DFT results

A C atom (in C3H8N; bonded to 3 H and N) of the adsorbed product of the step Hf(NEtMe)4 → Hf(NEtMe)3* + NEtMe* on clean (0001) surface of β-Si₃N₄ (0.67 nm⁻² coverage) was studied in HSE06 ΔSCF on r2SCAN+rVV10 geometries (remark: its lab check passed, but had no case like this; the surface is metastable, as it has a lower form; the product may have lower forms), where its C 1s BE (vs. E_vac of the adsorbate-free surface, one-point calibration to experiment) equals 290.41 eV.

Within r2SCAN ΔSCF on r2SCAN+rVV10 geometries, a C atom (bonded to H, C and S, and to Ti of the surface; one of 2 alike) of intact adsorbed thiophene on bare TiN(100) (coverage 0.86 per nm²) (remark: its lab check passed, but had no case like this) is found to have a BE(C 1s) relative to the Fermi edge with single-line experimental calibration of 284.25 eV.